Q: What does r²SCAN+U give for BaSr2Y2Cu2PtO10 (Cm, monoclinic) (remark: without scattering by spins)?
A: The lattice thermal conductivity along the a axis at 300 K from the Boltzmann transport equation with r2SCAN+U is 1.97 W/(m·K), the b-axis κL at 300 K from the phonon BTE with r2SCAN+U is 2.58 W/(m·K), the κph ∥ c (300 K, BTE, r2SCAN with Hubbard U) is 2.47 W/(m·K), the largest eigenvalue of κ_lat (r2SCAN+U, phonon BTE, T = 300 K) is 2.58 W/(m·K) and the r2SCAN+U BTE mean phonon thermal conductivity at 300 K neglecting phonon-isotope scattering is 2.29 W/(m·K).

Q: What does r²SCAN+U give for NaNi2IO6 (R3) (remark: without scattering by spins)?
A: The lattice thermal conductivity along the a axis at 300 K from the Boltzmann transport equation with r2SCAN+U is 7.26 W/(m·K), the b-axis κL at 300 K from the phonon BTE with r2SCAN+U is 7.26 W/(m·K), the κph ∥ c (300 K, BTE, r2SCAN with Hubbard U) is 6.19 W/(m·K), the largest eigenvalue of κ_lat (r2SCAN+U, phonon BTE, T = 300 K) is 7.26 W/(m·K) and the r2SCAN+U BTE mean phonon thermal conductivity at 300 K neglecting phonon-isotope scattering is 6.93 W/(m·K).

Task: estimate the r²SCAN+U result for CoAl2O4 (Fd-3m) (remark: without scattering by spins).
Answer: lattice thermal conductivity along the a axis at 300 K from the Boltzmann transport equation with r2SCAN+U 30.69 W/(m·K), b-axis κL at 300 K from the phonon BTE with r2SCAN+U 30.69 W/(m·K), κph ∥ c (300 K, BTE, r2SCAN with Hubbard U) 30.69 W/(m·K), largest eigenvalue of κ_lat (r2SCAN+U, phonon BTE, T = 300 K) 30.69 W/(m·K) and r2SCAN+U BTE mean phonon thermal conductivity at 300 K neglecting phonon-isotope scattering 30.76 W/(m·K)

Task: estimate the r²SCAN+U+rVV10 result for Mg3V2O8 (Cmce, orthorhombic).
Answer: lattice thermal conductivity along the a axis at 300 K from the Boltzmann transport equation with r2SCAN+U 10.47 W/(m·K), b-axis κL at 300 K from the phonon BTE with r2SCAN+U 9.27 W/(m·K), κph ∥ c (300 K, BTE, r2SCAN with Hubbard U) 11.65 W/(m·K), r2SCAN+U BTE 4ph share of heat-carrying phonon scattering at T = 300 K 3.2 %, r2SCAN+U BTE phonon MFP at 50% thermal conductivity accumulation at 300 K 45.6 nm and r2SCAN+U BTE mean phonon thermal conductivity at 300 K neglecting phonon-isotope scattering 10.52 W/(m·K)

Task: estimate the r²SCAN+U result for monoclinic double perovskite Lu2NiMnO6 (remark: without scattering by spins).
Answer: lattice thermal conductivity along the a axis at 300 K from the Boltzmann transport equation with r2SCAN+U 6.45 W/(m·K), b-axis κL at 300 K from the phonon BTE with r2SCAN+U 6.79 W/(m·K), κph ∥ c (300 K, BTE, r2SCAN with Hubbard U) 6.01 W/(m·K), largest eigenvalue of κ_lat (r2SCAN+U, phonon BTE, T = 300 K) 6.79 W/(m·K) and r2SCAN+U BTE mean phonon thermal conductivity at 300 K neglecting phonon-isotope scattering 6.45 W/(m·K)

Q: What does r²SCAN+U give for CrZr2O6 (P-1, triclinic) (remark: without scattering by spins)?
A: The lattice thermal conductivity along the a axis at 300 K from the Boltzmann transport equation with r2SCAN+U is 10.13 W/(m·K), the b-axis κL at 300 K from the phonon BTE with r2SCAN+U is 8.06 W/(m·K), the κph ∥ c (300 K, BTE, r2SCAN with Hubbard U) is 8.80 W/(m·K), the largest eigenvalue of κ_lat (r2SCAN+U, phonon BTE, T = 300 K) is 10.31 W/(m·K) and the r2SCAN+U BTE mean phonon thermal conductivity at 300 K neglecting phonon-isotope scattering is 8.87 W/(m·K).

Q: What does r²SCAN+U give for MgFeTi4O10 (Amm2) (remark: without scattering by spins)?
A: The lattice thermal conductivity along the a axis at 300 K from the Boltzmann transport equation with r2SCAN+U is 6.80 W/(m·K), the b-axis κL at 300 K from the phonon BTE with r2SCAN+U is 8.20 W/(m·K), the κph ∥ c (300 K, BTE, r2SCAN with Hubbard U) is 7.81 W/(m·K), the largest eigenvalue of κ_lat (r2SCAN+U, phonon BTE, T = 300 K) is 8.20 W/(m·K) and the r2SCAN+U BTE mean phonon thermal conductivity at 300 K neglecting phonon-isotope scattering is 7.62 W/(m·K).

Task: estimate the r²SCAN+U result for 4H-BaMnO3 (P63/mmc, hexagonal) (remark: without scattering by spins).
Answer: lattice thermal conductivity along the a axis at 300 K from the Boltzmann transport equation with r2SCAN+U 6.38 W/(m·K), b-axis κL at 300 K from the phonon BTE with r2SCAN+U 6.38 W/(m·K), κph ∥ c (300 K, BTE, r2SCAN with Hubbard U) 7.00 W/(m·K), largest eigenvalue of κ_lat (r2SCAN+U, phonon BTE, T = 300 K) 7.00 W/(m·K) and r2SCAN+U BTE mean phonon thermal conductivity at 300 K neglecting phonon-isotope scattering 6.62 W/(m·K)

Task: estimate the r²SCAN+U result for Mg2Mo3O8 (P63mc).
Answer: lattice thermal conductivity along the a axis at 300 K from the Boltzmann transport equation with r2SCAN+U 22.81 W/(m·K), b-axis κL at 300 K from the phonon BTE with r2SCAN+U 22.81 W/(m·K), κph ∥ c (300 K, BTE, r2SCAN with Hubbard U) 12.02 W/(m·K), largest eigenvalue of κ_lat (r2SCAN+U, phonon BTE, T = 300 K) 22.81 W/(m·K), r2SCAN+U BTE phonon MFP at 50% thermal conductivity accumulation at 300 K 77.7 nm and r2SCAN+U BTE mean phonon thermal conductivity at 300 K neglecting phonon-isotope scattering 20.28 W/(m·K)

Q: What does r²SCAN+U give for Pb2Ti4O9F2 (C2/m)?
A: The lattice thermal conductivity along the a axis at 300 K from the Boltzmann transport equation with r2SCAN+U is 1.63 W/(m·K), the b-axis κL at 300 K from the phonon BTE with r2SCAN+U is 2.83 W/(m·K), the κph ∥ c (300 K, BTE, r2SCAN with Hubbard U) is 1.66 W/(m·K), the largest eigenvalue of κ_lat (r2SCAN+U, phonon BTE, T = 300 K) is 2.83 W/(m·K), the r2SCAN+U BTE phonon MFP at 50% thermal conductivity accumulation at 300 K is 1.5 nm and the r2SCAN+U BTE mean phonon thermal conductivity at 300 K neglecting phonon-isotope scattering is 2.03 W/(m·K).

Task: estimate the r²SCAN+U result for NiRhTeO6 (P42nm) (remark: without scattering by spins).
Answer: lattice thermal conductivity along the a axis at 300 K from the Boltzmann transport equation with r2SCAN+U 25.46 W/(m·K), b-axis κL at 300 K from the phonon BTE with r2SCAN+U 25.46 W/(m·K), κph ∥ c (300 K, BTE, r2SCAN with Hubbard U) 35.05 W/(m·K), largest eigenvalue of κ_lat (r2SCAN+U, phonon BTE, T = 300 K) 35.05 W/(m·K) and r2SCAN+U BTE mean phonon thermal conductivity at 300 K neglecting phonon-isotope scattering 29.44 W/(m·K)

Task: estimate the r²SCAN+U result for NaV(HAsO4)(AsO4) (Pc) (remark: without scattering by spins).
Answer: lattice thermal conductivity along the a axis at 300 K from the Boltzmann transport equation with r2SCAN+U 3.05 W/(m·K), b-axis κL at 300 K from the phonon BTE with r2SCAN+U 2.14 W/(m·K), κph ∥ c (300 K, BTE, r2SCAN with Hubbard U) 2.08 W/(m·K), largest eigenvalue of κ_lat (r2SCAN+U, phonon BTE, T = 300 K) 3.08 W/(m·K) and r2SCAN+U BTE mean phonon thermal conductivity at 300 K neglecting phonon-isotope scattering 2.30 W/(m·K)